## the product complex of the gas-phase ligand exchange RhCl(CO)2 + Zn(C2H5)2 → Rh(C2H5)(CO)2 + Zn(C2H5)Cl, singlet
ωB97M-V//ωB97X-D3(BJ) results
remark: not checked against measurements
enthalpy change from the free reactants at 298 K: -161.2 kJ mol⁻¹

## product complex of the gas-phase reaction Si(CH3)3(N(CH3)2) + Si(NH2)(OSiH3)3 → Si(CH3)3(NHSi(OSiH3)3) + HN(CH3)2, singlet; second reactant: a molecular model of an amino group on oxide; surface modeled: silicon oxynitride
ωB97M-V//ωB97X-D3(BJ) results
remark: not checked against measurements
enthalpy change from the free reactants at 298 K: -52.4 kJ mol⁻¹

## an intermediate of the gas-phase ligand exchange NiCp2 + AlH3 → NiHCp + AlH2Cp, triplet, with both the old and the new bonds
PW6B95-D3(BJ)//ωB97X-D3(BJ) results
remark: not checked against measurements
enthalpy change from the free reactants at 298 K: -54.6 kJ mol⁻¹

## pre-reactive complex for the silylation reaction AlH(CH3)2 + SiH2Cl2 → AlH(SiHCl2)(CH3) + CH4 in the gas phase, singlet spin state
PW6B95-D3(BJ)//ωB97X-D3(BJ) results
remark: not checked against measurements
enthalpy change from the free reactants at 298 K: -34.5 kJ mol⁻¹

## reactant complex of the gas-phase reaction Hf(CH3O)3Cp + SiH(OSiH3)3 → Hf(Si(OSiH3)3)(CH3O)2Cp + CH3OH, singlet; second reactant: a molecular model of a hydride; surface modeled: silica
ωB97M-V//ωB97X-D3(BJ) results
remark: not checked against measurements
enthalpy change from the free reactants at 298 K: -58.4 kJ mol⁻¹

## ligand-transfer intermediate in the gas-phase reaction ReCl5 + AlH3 → ReHCl4 + AlH2Cl, triplet, with both the old and the new bonds, off the path
r2SCAN-D4//ωB97X-D3(BJ) results
remark: not checked against measurements; strong spin-orbit coupling is left out
enthalpy change from the free reactants at 298 K: -157.1 kJ mol⁻¹

## reactant complex of the gas-phase abstraction Cu(dmap)2 + H → Cu(CH3N(CH2)CH2CH(CH3)O)(dmap) + H2, singlet; dmap: 1-dimethylamino-2-propoxide
ωB97M-V//ωB97X-D3(BJ) results
remark: not checked against measurements
enthalpy change from the free reactants at 298 K: -69.3 kJ mol⁻¹

## reactant complex of the gas-phase oxidative addition Ru(tmm)(CO)2 + SiH2Cl2 → RuH(SiHCl2)(tmm)(CO)2, singlet; tmm: trimethylenemethane
PBE0-D3(BJ)//ωB97X-D3(BJ) results
remark: not checked against measurements
enthalpy change from the free reactants at 298 K: -64.1 kJ mol⁻¹

## pre-reaction complex of the gas-phase addition MoO2Cl2 + H2O → MoO(OH)2Cl2, singlet spin state
r2SCAN-D4//ωB97X-D3(BJ) results
remark: not checked against measurements
enthalpy change from the free reactants at 298 K: -33.7 kJ mol⁻¹

## product complex (PC) for the ligand exchange Al(CH3)2Cl(g) + Zn(C2H5)2(g) → Al(C2H5)(CH3)Cl(g) + Zn(C2H5)(CH3)(g), singlet spin state
PW6B95-D3(BJ)//ωB97X-D3(BJ) results
remark: not checked against measurements
enthalpy change from the free reactants at 298 K: -65.0 kJ mol⁻¹

## reactant complex of the gas-phase reaction Hf(N(CH3)2)4 + Si(OH)(NH2)3 → Hf(OSi(NH2)3)(N(CH3)2)3 + HN(CH3)2, singlet; second reactant: a molecular model of a silanol on nitride; surface modeled: silicon nitride
ωB97M-V//ωB97X-D3(BJ) results
remark: not checked against measurements
enthalpy change from the free reactants at 298 K: -66.3 kJ mol⁻¹

## the reactant complex of the gas-phase addition MoO2Br2 + NH3 → Mo(NH2O)(OH)Br2, singlet
PBE0-D3(BJ)//ωB97X-D3(BJ) results
remark: not checked against measurements
enthalpy change from the free reactants at 298 K: -65.3 kJ mol⁻¹

## reactant complex of the gas-phase reaction Ru(C2H5)Cp(CO)2 + Si(OH)(NH2)3 → Ru(OSi(NH2)3)(C2H5)(CO)2 + CpH, singlet; second reactant: a molecular model of a silanol on nitride; surface modeled: silicon nitride
PW6B95-D3(BJ)//ωB97X-D3(BJ) results
remark: not checked against measurements
enthalpy change from the free reactants at 298 K: -25.0 kJ mol⁻¹

## intermediate of the gas-phase ligand exchange MoCp(CO)2(NO) + AlCl3 → MoCl(CO)2(NO) + AlCpCl2, singlet spin state, old bonds retained alongside the new
r2SCAN-D4//ωB97X-D3(BJ) results
remark: not checked against measurements
enthalpy change from the free reactants at 298 K: -27.1 kJ mol⁻¹

## reactant complex of the gas-phase reaction HfCp2Cl2 + SiH(OSiH3)3 → Hf(Si(OSiH3)3)Cp2Cl + HCl, singlet; second reactant: a molecular model of a hydride; surface modeled: silica
PBE0-D3(BJ)//ωB97X-D3(BJ) results
remark: not checked against measurements
enthalpy change from the free reactants at 298 K: -28.3 kJ mol⁻¹

## the reactant complex of the gas-phase oxidative addition RhCl(PF3) + HI → RhHClI(PF3), triplet
PW6B95-D3(BJ)//ωB97X-D3(BJ) results
remark: not checked against measurements
enthalpy change from the free reactants at 298 K: -52.2 kJ mol⁻¹

## the product complex of the gas-phase ligand exchange SnCl4 + Zn(C2H5)2 → Sn(C2H5)Cl3 + Zn(C2H5)Cl, singlet
PBE0-D3(BJ)//ωB97X-D3(BJ) results
remark: not checked against measurements
enthalpy change from the free reactants at 298 K: -144.2 kJ mol⁻¹

## the reactant complex of the gas-phase ligand exchange InF3 + SiH3N(CH3)2 → In(N(CH3)2)F2 + SiH3F, singlet
PW6B95-D3(BJ)//ωB97X-D3(BJ) results
remark: not checked against measurements
enthalpy change from the free reactants at 298 K: -131.2 kJ mol⁻¹

## product complex (PC) for the ligand exchange MoF6(g) + AlI3(g) → MoF5I(g) + AlFI2(g), singlet spin state
PW6B95-D3(BJ)//ωB97X-D3(BJ) results
remark: not checked against measurements
enthalpy change from the free reactants at 298 K: -86.7 kJ mol⁻¹

## the reactant complex of the gas-phase ligand exchange MoCl5 + Zn(C2H5)2 → Mo(C2H5)Cl4 + Zn(C2H5)Cl, doublet
r2SCAN-D4//ωB97X-D3(BJ) results
remark: not checked against measurements
enthalpy change from the free reactants at 298 K: -26.3 kJ mol⁻¹

## reactant complex of the gas-phase reaction Hf(MeCp)2(CH3)2 + HOSiH2OSiH2OH → Hf(OSiH2OSiH2OH)(MeCp)2(CH3) + CH4, singlet; second reactant: a molecular model of a pair of neighbouring silanols; surface modeled: silica
r2SCAN-D4//ωB97X-D3(BJ) results
remark: not checked against measurements
enthalpy change from the free reactants at 298 K: -28.9 kJ mol⁻¹

## the reactant complex of the gas-phase reaction HfCpCl3 + Si(OCH3)(OSiH3)3 → Hf(CH3O)Cl3 + Si(OSiH3)3(cyclo[CHCHCHCHCH]), singlet; second reactant: a molecular model of a methoxy group; surface modeled: silica
r2SCAN-D4//ωB97X-D3(BJ) results
remark: not checked against measurements
enthalpy change from the free reactants at 298 K: -21.5 kJ mol⁻¹

## reactant complex of the gas-phase reaction MoH2Cp2 + Si(NH2)3 → MoHCp2 + SiH(NH2)3, doublet; second reactant: a molecular model of a K centre, which is a threefold Si with an unpaired electron; surface modeled: silicon nitride
PW6B95-D3(BJ)//ωB97X-D3(BJ) results
remark: not checked against measurements
enthalpy change from the free reactants at 298 K: -108.0 kJ mol⁻¹

## the reactant complex of the gas-phase abstraction WH2Cp2 + OH → WHCp2 + H2O, doublet
PBE0-D3(BJ)//ωB97X-D3(BJ) results
remark: not checked against measurements; strong spin-orbit coupling is left out
enthalpy change from the free reactants at 298 K: -125.0 kJ mol⁻¹